Computed values

At the HSE06 ΔSCF on r2SCAN geometries level, Be on Si's site next to Sc on Si's site in 4H-SiC [P63mc] (4H polytype, charge -1, on the Si site with 4 C at 1.88 to 1.89 Å, atom: Sc with 5 C at 2.10 to 2.91 Å, part of the defect) (remark: such values missed their lab check, which had only other elements; HSE06 may give another structure) shows a core-level Sc 2p binding-energy shift (relative to Sc on Si's site at charge -1) of 0.80 eV.